r²SCAN + transition-state theory with r²SCAN vibrations run on W adatom on the terminating Si layer of the C11b WSi2(112) slab, as-cleaved surface cell kept, top atoms shifted to the lowest minimum found (remark: this method missed its lab check on pure metals' adatoms; its lowest form is W on Si's site plus Si adatom; a lower path may exist; may depend on the cell's size; uses lower magnetic states in which it wasn't relaxed; this form of the face wouldn't be stable in equilibrium) finished: log10 of the defect's own diffusion coefficient in cm²/s at 300 °C (along [11-1]) = -14.7